First-principles data

Compound	Symmetry	System	Method	Remark	Result
Ca₂ZnO₃	Immm	-	LDA	-	calculated direct gap Eg,dir 1.015 eV
Cd5STe4	I-4	-	r²SCAN+SOC	-	calculated direct gap Eg,dir 0.929 eV
MgCd₂Be₂Te₅	I4̄m2	shear strain of +1.12% between the [001] and [110] directions	LDA	-	calculated direct gap Eg,dir 1.396 eV
Zn6S3Se2Te	R3m	-	vdW-DF2	-	calculated direct gap Eg,dir 0.344 eV
ordered Mg₀.₇₅Hg₀.₂₅Te	P4̄3m	P = 8 GPa	PBEsol+D3	-	calculated direct gap Eg,dir 1.760 eV
LiRbHgTe	F4̄3m	-	B3LYP	-	calculated direct gap Eg,dir 2.423 eV; median optical transition energy 4.032 eV
CsK₂Ag₃Sb₂	R3̄m	at the lattice parameters of RbK₂Ag₃Sb₂	DD-RSH-CAM	-	calculated direct gap Eg,dir 1.894 eV
Tl2NaIrF6	Fm-3m	on the lattice of K2NaIrF6	MN15-L	-	calculated direct gap Eg,dir 2.467 eV
barium dioxide (BaO₂)	Cmcm	-	HSE06	doubtful: it relaxed to a cell whose proportions differ from the given one's by over 8%	calculated direct gap Eg,dir 4.346 eV
Cs₂SnCl₄Br₂	C2/m	-	LDA	-	calculated direct gap Eg,dir 1.942 eV
LaLuY₂O₆	Pm	under uniaxial strain of -0.5% in the [100] direction	r²SCAN+rVV10+SOC	-	calculated direct gap Eg,dir 4.423 eV
MgCdSnS₃	P3m1	-	LDA+SOC	-	calculated direct gap Eg,dir 1.047 eV